Simulation summary

- tetragonal Al1 In4 P5 (I-4m2): GFN1-xTB (tight binding) volume 25.4 Å³/atom
- rhombohedral Ga1 Na1 Se2 (R-3m): PET-OMAD-S (machine-learned potential) volume 21.4 Å³/atom